trigonal Hg3S2Se (P3m1, #156)
functional: DFT-LDA
polycrystalline shear modulus in the Voigt-Reuss-Hill approximation: 10.85 GPa
E_VRH: 30.89 GPa
elastic constant C11: 85.47 GPa
elastic constant C33: 93.55 GPa
elastic constant C44: 9.47 GPa
polycrystalline Poisson's ratio ν (Hill average): 0.423

niobium diselenide (NbSe2), 2D slab, using the MoSe2 cell parameters
functional: DFT (PBEsol)
lowest zone-center optical phonon frequency (negative if imaginary): 128.7 cm⁻¹

CuCo5S8 (F-43m), -0.5% biaxial strain in the (111) plane
functional: PET-OMat-S (machine-learned potential)
strain energy: 0.210 meV/atom
direction-averaged in-plane stress σip (positive for tension): -0.778 GPa

14H-silicon carbide (P3m1, #156), under biaxial strain of +1.5% in the (10-10) plane
functional: PBE+D3
electron effective mass m*: 0.47 mₑ
experiment: unstrained SiC (α, P63mc): electron mass 0.6 m_e (averaged effective mass)

rhombohedral YKS2 (R-3m, #166), under biaxial strain of -3% in the (0001) plane
functional: DFT (PBE)
total (electronic + ionic) dielectric constant: 11.7

orthorhombic SnHfO4 (Cmmm, #65), under biaxial strain of +2.4% in the (001) plane
functional: DFT (PBEsol)
longest center-to-vertex distance in the Sn coordination polyhedron: 2.125 Å
strain along the (001) plane normal: -1.414 %

monoclinic WTa2S6 (Cm, #8)
functional: PBE+D3(BJ)
N(E) within ~0.2 eV of EF: 0.533 states/eV per atom

cubic ordered Ge0.5Si0.5O2 (F-43m, #216), using the SnSiO4 cell parameters
functional: DFT (PBE)
electron effective mass m*: 0.35 mₑ